formula  symmetry  system  theory  remark  result
Pd2Cl3F5  Cm  -  r²SCAN  -  mean distance from F to its nearest neighbour 1.937 Å; mean distance from Cl to its nearest neighbour 2.238 Å
CuNiO2  C2/m, No. 12  -  r²SCAN  doubtful  lowest optical phonon at the zone centre (negative if imaginary) 146.3 cm⁻¹
CoNiSi2  Pmc21, No. 26  -  r²SCAN-L  -  density of states within about 0.2 eV of the Fermi level 0.326 states/eV per atom
Nb2Ni  I4/mcm  -  HSE06  -  bulk modulus 209 GPa
LiBiF6  P312, No. 149  -  r²SCAN  -  shear modulus (Hill average) 19.40 GPa; Young's modulus (Hill average) 47.72 GPa; elastic constant C11 51.29 GPa; elastic constant C12 15.66 GPa; elastic constant C13 16.54 GPa
Cs3TlCl4  I4/mmm, No. 139  -  r²SCAN  -  volume 40.5 Å³/atom
MoCr7  I4/mmm  +1% biaxial strain in the (001) plane  MACE-MPA-0 (machine-learned potential)  -  volume 12.6 Å³/atom
CaAg3Zn2  P6/mmm  -  r²SCAN  -  density of states within about 0.2 eV of the Fermi level 0.315 states/eV per atom; Drude plasma energy (mean over directions) 6.714 eV; Drude plasma energy (in the basal plane) 5.707 eV; Drude plasma energy (along c) 8.372 eV; resistivity times mean free path, ρλ (mean over directions) 11.82 10⁻¹⁶ Ω m²; resistivity times mean free path, ρλ (in the basal plane) 15.16 10⁻¹⁶ Ω m²